Computed values

| Crystal | Space group | Case | Theory | Remark | Result | observed |
|---|---|---|---|---|---|---|
| bare Pnma-NiSi(010) (shortest cell edge along b) | - | surface Ni atom (bonded to H and 5 Si, and to Si of the adsorbate; 0.2 Å above the adsorbate-free surface's top heavy atom) beside intact adsorbed trisilylamine, 0.89 nm⁻² coverage | r²SCAN ΔSCF on r²SCAN+rVV10 geometries | its lab check passed, but had no case like this; the thin slab distorts; the surface is metastable, as it has a lower form; partly dissociated, with a bond stretched by over 18%; its calibration, in a metal, may not carry over; at best metastable, as a reacted form is lower | core-level Ni 2p3/2 binding energy (from the Fermi level, calibrated to one measured line) 853.16 eV | - |
| TaI5 + BH3 → TaHI4 + BH2I (gas-phase ligand exchange) | - | - | ωB97X-D3(BJ) | - | Ta-I distance (reacting bond in the first reactant) 2.61 Å; Ta-I Mayer bond order (reacting bond in the first reactant) 1.26; Hirshfeld charge on the Ta in the first reactant 0.34 e; B-H distance (reacting bond in the second reactant) 1.20 Å; B-H Mayer bond order (reacting bond in the second reactant) 0.98; Hirshfeld charge on the B in the second reactant 0.18 e | - |
| monoclinic ZrO2 | P21/c | interstitial F next to interstitial H, charge +1, C1 symmetry, atom: the defect's F, with 6 O and 3 Zr as neighbours | DFT (r2SCAN) | - | single-atom (Einstein) wavenumber (stiffest axis, with all other atoms held) 375 cm-1; single-atom (Einstein) wavenumber (middle axis, with all other atoms held) 358 cm-1; single-atom (Einstein) wavenumber (softest axis, with all other atoms held) 224 cm-1 | - |
| cubic perovskite strontium titanium trioxide | - | Al substitutional on Ti, dopant-favourable growth limit, (Δμ_Al, Δμ_Ti) = (-6.88, -8.87) eV with respect to the elements | r²SCAN with HSE06 band edges | not checked against measurements | formation energy with Fermi level at valence band top (charge -1) 1.57 eV; formation energy with Fermi level in mid gap -0.09 eV | - |
| the reaction SiBr2Cl2* → SiBr2Cl* + Cl* on Si-terminated C49-TiSi2(021) (axes a < c < b) | - | - | rev-vdW-DF2 | this method missed its lab check | activation barrier from the adsorbed reactant 0.51 eV; energy of the transition state relative to the gas-phase reactant 0.10 eV | - |
| LaRhIn | P-62m | - | DFT (r2SCAN) | - | lattice constant a 7.639 Å; lattice constant c 4.142 Å | a = 7.61, c = 4.129 Å (Fe2P type) |
| bcc molybdenum | - | Si substitutional | DFT (PBEsol) | this method missed its lab check | isotropic principal value of the elastic dipole (positive if it expands the crystal) -5.8 eV | - |
| a-HfO2 (6.7 OH/nm²) | - | reaction [C4H4N]* + HfCp(NMe2)3 → NMe2* + [C4H4N]Hf(C5H5)(NMe2)2 (HfCp(NMe2)3 = (cyclopentadienyl)tris(dimethylamido)hafnium) at a full inhibitor layer of pyrrole (bound by pyrrole + OH* → C4H4N* + H2O; 3.3 per nm²), 1.19 nm² periodic slab model | ωB97M-V//r²SCAN+rVV10 | not checked against measurements; an unconfirmed saddle; one patch of a glass that a learned potential made | transition-state energy (relative to the separated reactants) 0.01 eV; activation barrier (from the adsorbed state) 1.19 eV | - |
| an isolated pair of neutral Br and Tc atoms | - | lowest electronic state found, head-on collision, by centre-of-mass energy | scalar-relativistic CCSD(T) | not checked against measurements | distance of closest approach (at 1 eV) 1.847 Å; distance of closest approach (at 3 eV) 1.770 Å; distance of closest approach (at 10 eV) 1.613 Å; distance of closest approach (at 30 eV) 1.397 Å; distance of closest approach (at 100 eV) 1.133 Å; distance of closest approach (at 300 eV) 0.888 Å | - |
| low-density a-InGaZnO4 (ρ = 5.53 g/cm³) | - | H atom (neighbours In at 2.23 Å (which has 5 O); nearest O at 1.76 and 2.51 Å; H at 2.27 Å) at an O vacancy holding two H (charge +1; as two H on metals; the missing O was bonded to 2 In, 1 Ga and 1 Zn; nearest metals Ga at 1.7 Å, Zn at 2.0 Å, In at 2.6 Å, In at 2.9 Å and Ga at 3.1 Å) | DFT (r2SCAN) | a learned potential made the glass; the structure isn't a minimum in HSE06; this form is never the stable one in HSE06 | net s spin on the atom (in its PAW sphere) 0.232 electrons | - |
| wurtzite AlN | P63mc | S on N's site next to a vacancy of N, charge 0, atom: N with 4 Al at 1.84 to 1.90 Å, 3.2 Å from the defect | PBEsol ΔSCF on r²SCAN geometries | such values missed their lab check | core-level N 1s binding-energy shift (relative to the perfect crystal) -0.47 eV | - |
| corundum (aluminum(III) oxide) | - | C substitutional on O complexed with a N substitutional on O, in the q = -1 charge state | DFT (r2SCAN) | such values missed their lab check, which had only other elements | initial-state Al 2p binding-energy shift from the perfect crystal (one atom 1.6 Å from the defect's centre) -1.61 eV; initial-state Al 2p binding-energy shift from the perfect crystal (one atom 2.2 Å from the defect's centre) -0.91 eV; initial-state Al 2p binding-energy shift from the perfect crystal (one atom 2.3 Å from the defect's centre, the lower in value of 2 sorts there) -1.31 eV; initial-state Al 2p binding-energy shift from the perfect crystal (one atom 2.3 Å from the defect's centre, the higher in value of 2 sorts there) -0.81 eV; initial-state Al 2p binding-energy shift from the perfect crystal (one atom 2.4 Å from the defect's centre) -1.14 eV; initial-state Al 2p binding-energy shift from the perfect crystal (one atom 2.6 Å from the defect's centre) -0.96 eV | - |
| I loss from SiI2N(C(CH3)(NCH3))(CH3)* to give SiIN(C(CH3)(NCH3))(CH3)* + I* on the Ni-terminated (100) facet of δ-Ni2Si (axis order b < a < c) | - | - | optB88-vdW//rev-vdW-DF2 | the same calculation in rev-vdW-DF2 missed its lab check | activation barrier from the adsorbed reactant 0.04 eV | - |
| fluorine substituting for oxygen in amorphous indium gallium oxide with In:Ga = 1:5 | - | average over sites | HISS | a learned potential made the glass; not checked against measurements | reaction energy of filling the O vacancy (negative if favourable) (from ½F2, charge 0 when empty and +1 when filled, Fermi level at the conduction band minimum) -4.10 eV; reaction energy of filling the O vacancy (negative if favourable) (from ½F2, charge +2 when empty and +1 when filled, Fermi level at the conduction band minimum) -5.75 eV | - |
| gas-phase reaction Al(CH3CH(CH3)O)(CH3)2 + cyclo[CH2SiH2CH2SiH2] → Al(CH2SiH2CH2SiH2OCH(CH3)2)(CH3)2 | - | second reactant: a molecular model of a carbosilane ring of two Si; surface modeled: a low-k organosilicate | PW6B95-D3(BJ)//ωB97X-D3(BJ) | not checked against measurements; the new group bends back onto the metal, which a surface may not allow; the bond is only partly broken in the product | reaction enthalpy at 298 K -124.6 kJ/mol | - |
| O⁻ formation from gaseous O2CH by electron-induced ion-pair dissociation, leaving HCO⁺ | - | parent molecule: the neutral radical of the formato ligand | PBE0-D3(BJ)//ωB97X-D3(BJ) | not checked against measurements | thermochemical threshold energy at 0 K 11.43 eV | - |